Q: What does HSE06 give for a Ca2N3Nb(001) slab (space group #15) (10.5 Å film)?
A: The EA is 1.52 eV.

Task: estimate the r2SCAN result for substitutional Pb on the Ag site (PbAg) (site 3 of 4) in Ag4Au5In6 (space group #8) (1 in 12).
Answer: substitution energy E_sub -0.35 eV